Calculated properties

* V2BiYO8 (I-4m2), (100) surface, d_slab = 3.6 Å: DFT (r2SCAN) surface energy per unit area 0.57 J m⁻²
* Sc2NbZn (P4/mmm), (110) surface, 6.5 Å film: rVV10 (remark: doubtful: it includes the strain energy of another functional's geometry) surface energy per unit area 1.45 J m⁻²
* NbTaHf2Ge2 (Immm), (001) surface, d_slab = 22.0 Å: DFT (r2SCAN) surface energy per unit area 1.90 J m⁻²
* BaZn2AlSn (I4mm), (100) surface, 11.5 Å film: DFT-PBEsol surface energy per unit area 0.82 J m⁻²